DFT results

According to HSE06, the point defect Rh(Mo) (q = 0) in Mg-Mo-Rh compound MgMoRh2 (P4/mmm, No. 123) (32-atom supercell, referenced to the pure elements) (remark: doubtful: it includes the strain energy of another functional's geometry) has a formation energy of -0.06 eV.
At the EAM (force field) level, the (110) surface plane of Pt-Ag compound Pt5Ag (P4/mmm, No. 123) (5.9 Å thick film) shows a surface energy of 2.00 J/m².
At the HSE06 level, the (110) surface plane of magnesium lead selenide Mg3Pb4Se7 (C2/m, No. 12) (8.0 Å thick film) shows a calculated band gap of 2.51 eV.
According to r2SCAN+D3(BJ)-ATM+SOC, the Ba-Ir-Ga compound BaIrGa2 (P63/mmc, No. 194) has a calculated band gap of 0.00 eV.
At the HSEsol level, the (110) surface of FrZnI3 (Cmc21) (14.5 Å film) shows a calculated band gap of 4.13 eV.
According to r2SCAN, the hafnium nickel germanide HfNiGe (P63mc, No. 186) has a formation energy of -0.78 eV per atom.
At the PET-MAD-S 1.6 (machine-learned potential) level, the point defect Ge(Si) (site 1 of 2) in barium nickel silicide Ba2NiSi3 (P-62m, No. 189) (1 out of 18) shows a substitution energy of -0.11 eV.
According to PBEsol, the point defect Al(Si) in CdSiAs2 (P-4m2, No. 115) (1 out of 8) has a density of states within about 0.4 eV of the Fermi level of 0.251 states/eV per atom.
At the PBEsol level, the point defect V(Ta) (q = 0) (13-fold site) in Ta-Cr compound Ta3Cr (P4/mmm, No. 123) (supercell size: 32 atoms) shows a density of states within about 0.4 eV of the Fermi level of 1.164 states/eV per atom.
According to r2SCAN, the point defect V(Sc) (q = 0) (next to 2 O, 1 P and 3 S) in Sc6P2S3O (P-1, No. 2) (supercell size: 36 atoms) has a density of states within about 0.4 eV of the Fermi level of 0.351 states/eV per atom.
According to PBEsol+DMFT, Sr2MnGe2OS6 (P-421m) (remark: not the ground state) has a largest lasting moment of a d shell in the paramagnet of 4.780 μB and a largest instantaneous moment of a d shell of 4.803 μB.
At the PBE0 level, Rb2PdCl3I (Amm2) (remark: doubtful) shows a calculated widest gap near the Fermi level of 3.032 eV.
At the r2SCAN level, the (110) surface plane of Hg2STe (I-42d, No. 122) (8.8 Å thick film) shows an electron affinity of 4.40 eV.
At the r2SCAN level, the (11-20) surface plane of lithium chromium selenide LiCrSe2 (R-3m, No. 166) (11.0 Å thick film) shows a mean distance to the nearest neighbour of 2.507 Å, a distance between the film's outermost nuclei of 9.422 Å and a shortest distance between two atoms of 2.417 Å.
According to r2SCAN+D4, the cadmium zinc telluride Cd2ZnTe3 (C2, No. 5) has an electron effective mass of 0.10 electron masses.
According to r2SCAN, the point defect As(S) (next to 1 Re and 2 W) in a sheet of tantalum tungsten rhenium sulfide TaWReS6 (1 out of 30) has a calculated widest gap near the Fermi level of 1.207 eV and a calculated gap between filled and empty levels of 0.000 eV.
According to PBEsol, YPd3Au4 (Immm) has a bulk modulus of 159 GPa.
According to PBEsol, the point defect Al(Ge) (5-fold site) in lanthanum nickel germanide LaNiGe3 (I4mm, No. 107) (1 out of 15) has a substitution energy of 0.14 eV.
At the PBEsol+DMFT level, the nickel selenide NiSe2 (I41/amd, No. 141) shows a largest lasting moment of a d shell in the paramagnet of 0.057 μB, a largest instantaneous moment of a d shell of 1.095 μB and a mass enhancement of the quasiparticles of 1.104.
According to r2SCAN, the (11-20) surface plane of titanium rhodium carbide Ti2RhC (R-3m, No. 166) (7.4 Å thick film) has a mean distance to the nearest neighbour of 2.188 Å, a distance between the film's outermost nuclei of 6.017 Å and a shortest distance between two atoms of 2.039 Å.
At the PBEsol level, In2GaAlO6 (R-3) shows a lattice constant a of 5.258 Å, a lattice constant c of 13.20 Å, a density of 6.659 g/cm³, a mean distance to the nearest neighbour of 1.959 Å and a mean distance from In to its 3 nearest neighbours of 2.082 Å.
According to WC, the (001) surface plane of Y-Co-Al compound YCoAl2 (Cmcm, No. 63) (10.5 Å thick film) has a work function of 3.78 eV.
According to r2SCAN+rVV10, Ti6NO (R-3, No. 148) has a density of states within about 0.4 eV of the Fermi level of 0.639 states/eV per atom.
According to LAK, the (11-20) surface plane of KNaGe2As2 (P3m1, No. 156) (7.6 Å thick film) (remark: doubtful: it includes the strain energy of another functional's geometry) has a surface energy of 0.48 J/m².